{"compound": "intermetallic HfRuPtAl", "space_group": "I-4m2", "method": "r2SCAN", "ε″ (interband, 3 eV)": 16, "ε″ (interband, 5 eV)": 12}
{"compound": "intermetallic BaSr2LaPd", "space_group": "P4/mmm", "method": "r2SCAN", "ε″ (interband, 3 eV)": 4.3, "ε″ (interband, 5 eV)": 2.7}
{"compound": "Pt9AgSn2", "space_group": "P4/mmm", "method": "r2SCAN", "ε″ (interband, 3 eV)": 16, "ε″ (interband, 5 eV)": 6.2}
{"compound": "YZr7", "space_group": "Fm-3m", "method": "r2SCAN", "ε″ (interband, 3 eV)": 15, "ε″ (interband, 5 eV)": 6.4}